Computed values

amorphous mixed oxide of indium, gallium and zinc in the atomic proportions 3:1:1, O atom (bonded to 4 In; 2.71 Å from the defect) at an O vacancy with one H 2.9 Å away (charge -1; as H on metal; the missing O was bonded to 2 In, 1 Ga and 1 Zn; the metals nearest to the vacant site are Ga at 1.4 Å, In at 2.0 Å, In at 2.2 Å, Zn at 2.4 Å and Ga at 3.2 Å) by r²SCAN (remark: such values missed their lab check; a learned potential made the glass; the structure isn't a minimum in HSE06; it may ionize in a larger cell; metals trap two of the electrons, and in HSE06 such forms are almost never as stable as charge +1; the sign means little, as η is near 1) -> ¹⁷O NMR quadrupolar coupling parameter C_Q -1.87 MHz, quadrupole asymmetry parameter η 0.91
non-crystalline Ga-Zn oxide of metal composition Ga:Zn = 5:1, O atom (bonded to 3 Ga; to 2 Ga and 1 Zn without the defect; 2.59 Å from the defect) at interstitial H (charge -1; as H on metal; nearest metals Ga at 1.6 Å, Zn at 2.0 Å, Ga at 3.1 Å, Zn at 3.1 Å and Zn at 3.2 Å) by r²SCAN (remark: such values missed their lab check; a learned potential made the glass; usually not the lowest form at this charge; includes a lasting rearrangement of the glass) -> ¹⁷O NMR quadrupolar coupling parameter C_Q 3.81 MHz, quadrupole asymmetry parameter η 0.52
amorphous In-Ga oxide (In:Ga = 2:1), O atom (bonded to 1 In and 2 Ga; 3.27 Å from the defect) at interstitial H (charge -1; as a hydroxyl; nearest metals In at 2.5 Å, Ga at 2.7 Å, In at 2.8 Å, In at 2.8 Å and Ga at 2.9 Å) by LAK on r²SCAN geometries (remark: such values missed their lab check; a learned potential made the glass; it may ionize in a larger cell; metals trap two of the electrons, and in HSE06 such forms are almost never as stable as charge +1; includes a lasting rearrangement of the glass) -> ¹⁷O NMR quadrupolar coupling parameter C_Q 5.05 MHz
non-crystalline In-Zn oxide of metal composition In:Zn = 2:1, O atom (of a hydroxyl; neighbours Zn at 1.98 Å (which has 4 O), Zn at 2.22 Å (5 O), In at 2.28 Å (6 O); H at 0.990 Å; 0.99 Å from the defect) at interstitial H (charge -1; as a hydroxyl; nearest metals Zn at 2.1 Å, Zn at 2.4 Å, In at 2.7 Å, In at 2.8 Å and In at 2.9 Å) by HSE06 on r²SCAN geometries (remark: such values missed their lab check; a learned potential made the glass; it may ionize in a larger cell; metals trap two of the electrons, and in HSE06 such forms are almost never as stable as charge +1) -> ¹⁷O NMR quadrupolar coupling parameter C_Q -5.06 MHz, quadrupole asymmetry parameter η 0.45
non-crystalline In-Zn oxide of metal composition In:Zn = 1:5, O atom (bonded to 1 In and 3 Zn at 1.91 to 2.16 Å), defect-free, quenched sample 6 by r²SCAN (remark: such values missed their lab check; a learned potential made the glass) -> ¹⁷O NMR quadrupolar coupling parameter C_Q -0.74 MHz, quadrupole asymmetry parameter η 0.59
non-crystalline Ga-Zn oxide of metal composition Ga:Zn = 1:1, O atom (bonded to 2 Ga and 1 Zn at 1.87 to 1.99 Å), defect-free, quenched sample 6 by r²SCAN (remark: such values missed their lab check; a learned potential made the glass) -> ¹⁷O NMR quadrupolar coupling parameter C_Q 5.93 MHz, quadrupole asymmetry parameter η 0.07
non-crystalline In-Ga oxide of metal composition In:Ga = 1:1, O atom (bonded to 2 In and 1 Ga; 3.45 Å from the defect) at an O vacancy holding one H (charge -1; as H on metal; the missing O was bonded to 1 In and 2 Ga; nearest metals Ga at 2.0 Å, Ga at 2.2 Å, In at 2.3 Å, In at 2.8 Å and In at 3.5 Å) by HSE06 on r²SCAN geometries (remark: such values missed their lab check; a learned potential made the glass; metals trap two of the electrons, and in HSE06 such forms are almost never as stable as charge +1; includes a lasting rearrangement of the glass) -> ¹⁷O NMR quadrupolar coupling parameter C_Q -4.61 MHz
amorphous In-Zn oxide (In:Zn = 5:1), O atom (bonded to 3 In; to 4 In without the defect; 2.94 Å from the defect) at an O vacancy (charge +2; the missing O was bonded to 2 In and 1 Zn; nearest metals Zn at 2.3 Å, In at 2.5 Å, In at 2.9 Å, Zn at 3.2 Å and In at 3.2 Å) by HSE06 on r²SCAN geometries (remark: such values missed their lab check; a learned potential made the glass) -> ¹⁷O NMR quadrupolar coupling parameter C_Q 4.60 MHz
amorphous mixed oxide of indium, gallium and zinc in the atomic proportions 10:1:1, O atom (bonded to 4 In; 2.88 Å from the defect) at an O vacancy (charge +2; the missing O was bonded to 2 In and 2 Zn; nearest metals Zn at 2.2 Å, In at 2.3 Å, In at 2.5 Å, Zn at 2.5 Å and In at 3.4 Å) by HSE06 on r²SCAN geometries (remark: such values missed their lab check; a learned potential made the glass) -> ¹⁷O NMR quadrupolar coupling parameter C_Q 2.46 MHz
non-crystalline In-Zn oxide of metal composition In:Zn = 1:2, O atom (bonded to 1 In and 3 Zn; 3.54 Å from the defect) at interstitial H (charge +1; as a hydroxyl; nearest metals Zn at 2.4 Å, Zn at 2.5 Å, Zn at 2.6 Å, Zn at 2.7 Å and In at 2.7 Å) by r²SCAN (remark: such values missed their lab check; a learned potential made the glass) -> ¹⁷O NMR quadrupolar coupling parameter C_Q -1.55 MHz, quadrupole asymmetry parameter η 0.89
non-crystalline In-Ga oxide of metal composition In:Ga = 1:2, O atom (bonded to 1 In and 2 Ga at 1.84 to 2.13 Å), defect-free, quenched sample 6 by r²SCAN (remark: such values missed their lab check; a learned potential made the glass) -> ¹⁷O NMR quadrupolar coupling parameter C_Q 5.19 MHz, quadrupole asymmetry parameter η 0.31
amorphous mixed oxide of indium, gallium and zinc in the atomic proportions 5:1:6, O atom (bonded to 4 In; 3.27 Å from the defect) at an O vacancy holding one H (charge -1; as H on metal; the missing O was bonded to 4 In; nearest metals In at 1.5 Å, In at 2.1 Å, In at 2.2 Å, In at 2.5 Å and Zn at 3.7 Å) by r²SCAN (remark: such values missed their lab check; a learned potential made the glass; it may ionize in a larger cell; metals trap two of the electrons, and in HSE06 such forms are almost never as stable as charge +1) -> ¹⁷O NMR quadrupolar coupling parameter C_Q 2.28 MHz, quadrupole asymmetry parameter η 0.37